Calculated properties

(11-20)-oriented BiMg2N surface [R-3m, no. 166], 4.9 Å thick film
functional: r²SCAN
work function: 3.84 eV

PbS2SeSn2 [Cmc21, no. 36]
functional: PET-MAD-S 1.6 (machine-learned potential)
volume: 28.6 Å³/atom

(11-20)-oriented ordered Sc2CS0.5Se0.5 surface [P-6m2, no. 187], 3.4 Å thick film
functional: PBEsol
electron affinity: 2.87 eV

AlCo2Ru, (110) thin film, thickness of about 8 Å, with substitution of the outermost Al by Ga
functional: HSE06
net moment: 1.33 μB/atom

ZrPdSn [Pnma], (010) surface, 4.5 Å film
functional: rev-vdW-DF2
density of states within about 0.2 eV of the Fermi level: 0.810 states/eV per atom

Ru8Si3Ge9 [P1]
functional: PBEsol
remark: doubtful: the cells may differ in a second way, such as a distortion that only some of them made, so their differences needn't come from the stated change
energy of formation: -0.46 eV/atom

(010)-oriented FeGeMn surface [Pmmn, no. 59], 3.8 Å thick film
functional: HSE12s
work function: 4.26 eV

As4MgRu6 [P-6m2, no. 187], Au substituting for Ru (AuRu) (4-fold site), sublattice concentration 1/18
functional: r²SCAN
density of states within about 0.4 eV of the Fermi level: 0.541 states/eV per atom

HgNO3I [Pnma], sheet, 1 layer
functional: r2SCAN+D3(BJ)
remark: doubtful
hole mass (harmonic mean over directions): 2.298 m_e

ZrWCoSi2 [I-4m2]
functional: BEEF-vdW
density of states within about 0.2 eV of the Fermi level: 0.857 states/eV per atom
spin polarisation near the Fermi level: -29.87 %
largest spin moment on one atom: 0.925 μB

(100)-oriented La2OSe2 surface [Cmc21, no. 36], 4.2 Å thick film
functional: r²SCAN
surface energy: 0.60 J/m2

Al6NbTi5 [Immm, no. 71]
functional: PET-OMat-S (machine-learned potential)
shear modulus (Hill average): 64.39 GPa
Young's modulus (Hill average): 163.3 GPa
Poisson's ratio (Hill average): 0.268
longitudinal speed of sound in a polycrystal: 6.965 km/s
transverse speed of sound in a polycrystal: 3.919 km/s
elastic Debye temperature: 511.9 K

magnesium molybdate [C2/c, no. 15]
functional: PET-MAD-S 1.6+D3(BJ) (machine-learned potential)
bulk modulus: 57 GPa

CaGePt2Si [P4/nmm, no. 129]
functional: r²SCAN
density of states within about 0.4 eV of the Fermi level: 0.426 states/eV per atom

IrPdGe2 [Pmn21], (100) surface, 7.3 Å film
functional: r2SCAN+SOC
work function: 4.72 eV

(110)-oriented β-HNSr surface, 10.4 Å thick film
functional: HSEsol
theoretical smallest direct gap: 2.335 eV

SrNi4O8 [R-3m], Ge substituting for O (site 2 of 2), 1 in 16
functional: r²SCAN
lattice constant a: 5.775 Å
lattice constant c: 17.64 Å
mean distance from the doped site to its 3 nearest neighbours: 1.838 Å
change in volume per atom: 0.140 %

(010)-oriented Ga2HgSe2 surface [C2/m, no. 12], 3.7 Å thick film
functional: PBEsol
ionization energy: 5.06 eV

AlCoTi2 [Cm, no. 8], Ta substituting for Ti (TaTi) (3-fold site), sublattice concentration 1/18
functional: MS-PBEl
density of states within about 0.4 eV of the Fermi level: 0.867 states/eV per atom
spin polarisation near the Fermi level: -11.33 %
net spin moment of the cell: 6.574 μB
largest spin moment on one atom: 0.920 μB

orthorhombic lanthanum gallate [Pnma, no. 62], Cd substituting for Ga (CdGa), sublattice concentration 1/8
functional: PBEsol
remark: doubtful: the moment doesn't fit the electron count, so bands are partly filled on this k-mesh
net spin moment of the cell: 0.830 μB
largest spin moment on one atom: 0.096 μB

N3WY [Pmc21, no. 26]
functional: HISS
theoretical band gap: 3.06 eV

Pd5Au2Sb [I4/mmm], (100) surface, 8.2 Å film
functional: PBEsol
remark: doubtful
density of states within about 0.2 eV of the Fermi level: 0.606 states/eV per atom

(110)-oriented AsCaZn surface [C2/m, no. 12], 11.6 Å thick film
functional: HISS
remark: doubtful: it includes the strain energy of another functional's geometry
surface energy: 1.03 J/m2

Co3CuNi3 [P63/m, no. 176]
functional: r²SCAN
volume: 10.8 Å³/atom